Calculated properties

At the HSE06-D3(BJ)//r2SCAN+rVV10 level, the reaction SnCl4(g) → SnCl3* + Cl* (dissociative adsorption) at the two atoms of one dimer (bare Ge and bare Ge) on otherwise H-covered Si(001)-2×1 (2.36 nm² cell) (remark: not checked against measurements) shows a reaction energy relative to the separated reactants of -2.94 eV.
According to RPBE//rev-vdW-DF2, the step in which adsorbed Al(CH<sub>3</sub>)<sub>2</sub>ClI and adsorbed ScI<sub>2</sub> react to give adsorbed Al(CH<sub>3</sub>)ClI and adsorbed Sc(CH<sub>3</sub>)I<sub>2</sub> on Al/Sc-terminated Al<sub>3</sub>Sc(111) (remark: this method puts whole depositions too far uphill) has a ΔE<sub>rxn</sub> (species adsorbed separately) of -0.32 eV.
According to optB88-vdW//r2SCAN+rVV10, the reaction HfCp2Cl2 → Hf(C5H5)2Cl* + Cl* (HfCp2Cl2 = dichlorobis(cyclopentadienyl)hafnium) at a full inhibitor layer of (dimethylamino)trimethylsilane (bound by SiMe3(NMe2) → SiC5H14N* + ½ H2; 1.9 per nm²) on Ru(0001) (clean surface) (supercell area of 1.57 nm²) (remark: not checked against measurements; a product has no bond to the surface, and might desorb; other bonds change too; the inhibitors move aside, over an unknown barrier) has an energy of the adsorbed products relative to the separated reactants of -0.15 eV.
At the optB88-vdW//r2SCAN+rVV10 level, the reaction HfCp(NMe2)3 → HfCp(NMe2)3* (between the inhibitors; HfCp(NMe2)3 = (cyclopentadienyl)tris(dimethylamido)hafnium) at a full inhibitor layer of 1,3-dimethylimidazol-2-ylidene (bound by IMe + H* → C5H9N2*; 0.8 per nm²) on amorphous HfO2 with 6.7 OH per nm² (1.19 nm² cell) (remark: not checked against measurements; one patch of a glass that a learned potential made) shows an energy of the adsorbed products relative to the separated reactants of -1.89 eV.
According to HSE06-D3(BJ)//r2SCAN+rVV10, the etch step (*Si)2SiBr2 + F(g) → (*Si)SiBr2F + *Si• (F• breaking the Si-Si back bond; once the site has reacted with 1 Br2) on mono-Br-terminated Si(100)-(2×1) (one Br bonded to each dimer atom) (cell area 1.18 nm²) (remark: not checked against measurements; includes the strain of a crowded layer; its electronic state is in doubt; one ligand starts as a bridge to another atom; other bonds change too) has a reaction energy from the separated reactants to the product of -3.64 eV.
At the optB88-vdW//rev-vdW-DF2 level, the reaction O3* → O2* + O* on Rh(111) precovered with 6.0 O per nm² (1.01 nm² cell) (remark: not checked against measurements; an adsorbed state may be short-lived; it may split as it lands) shows a ΔE<sub>rxn</sub> (species adsorbed separately) of -2.05 eV.
At the optB88-vdW//r2SCAN+rVV10 level, the reaction [CHO2]* + HfCl4 → Cl* + [CHO2]HfCl3* at a full inhibitor layer of HCOOH (bound by HCOOH → CHO2* + ½ H2; 7.4 per nm²) on W(110) (clean surface) (supercell area of 1.48 nm²) (remark: not checked against measurements) shows an energy of the adsorbed products relative to the separated reactants of 0.30 eV.
According to HSE06-D3(BJ)//r2SCAN+rVV10, the etch step (*O)3Si(OH) + HCl(g) + H2O(g) → (*O)3SiCl + H2O(g) + H2O(g) (HCl replacing OH, with H2O as the proton's relay) on amorphous SiO2 with 4.1 OH per nm² (at a site where one Si atom starts bonded to O at 1.59, O at 1.61, O at 1.64, O at 1.65 Å, 1.45 nm² cell) (remark: not checked against measurements; one patch of a glass that a learned potential made; one site of one small amorphous model; the surface is metastable, as it has a lower form) has a ΔE<sub>rxn</sub> (separated reactants → separated products) of 0.47 eV, a reaction energy from the separated reactants to the separated products, at the best site found of 0.34 eV, a reaction energy before product desorption, relative to the separated reactants of -0.24 eV and a co-desorption energy of the two gaseous products of 0.71 eV.